Q: What does LAK on r²SCAN geometries give for an O atom (of a hydroxyl; neighbours Ga at 1.88 Å (which has 4 O), Zn at 2.09 Å (4 O), Zn at 2.39 Å (4 O); H at 0.974 Å; 0.97 Å from the defect) at interstitial H (charge +1; as a hydroxyl; nearest metals Zn at 2.6 Å, Ga at 2.6 Å, Zn at 2.7 Å, In at 2.8 Å and In at 3.2 Å) in InGaZnO4 (amorphous, quench rate = 3 K/ps) (remark: such values missed their lab check; a learned potential made the glass; includes a lasting rearrangement of the glass)?
A: The quadrupole coupling C_Q of ¹⁷O is -6.28 MHz and the field-gradient asymmetry η is 0.49.